Calculations on H<sub>i</sub> in 3C-SiC (F-43m) (3C polytype, charge 0, spin 1/2, about Cs symmetry, nucleus: C with 4 Si at 1.89 Å, 6.11 Å from the atom with the most spin, mean of 3 alike) with DFT-HSE06 (remark: this charge is never the stable one; the cell is far too small for this state) yield an isotropic ¹³C hyperfine coupling a of 12.5 MHz, an axial ¹³C hyperfine coupling b (A∥ = a + 2b) of 0.02 MHz, a net spin on the atom (in its Voronoi cell) of 0.002 electrons and a net s spin on the atom (in its PAW sphere) of 0.002 electrons.